Calculated properties

otherwise hydrogen-terminated Si(110) surface, band of the torsion of SiH bonded to Si (mixed with the bend of H bonded to two Si; one mode per cell) at the reacting site after the step SiH2CH3* → SiH* + CH4(g) (at two bonded surface atoms (Si-SiH2CH3 and Si-H)), cell area 1.3 nm² by PBEsol (remark: not checked against measurements; the product may have lower forms; rough, from few k-points) => infrared intensity (per cell, summed over both in-plane directions) 16 km/mol
amorphous SiO$_{2}$ with 4.1 OH/nm², band of the bend of OH bonded to Si (mixed with the Si-O stretch of OH bonded to Si; one mode per cell) at the reacting site after the step O-H* + O-SiCl3* → (O)2SiCl2* + HCl (earlier: SiCl4 binds at O-H and loses Cl as HCl), cell area 1.5 nm² by r2SCAN+rVV10 (remark: not checked against measurements; one small patch, and a learned potential made the glass; the product may have lower forms) => infrared intensity (per cell, field normal to the surface) 50 km/mol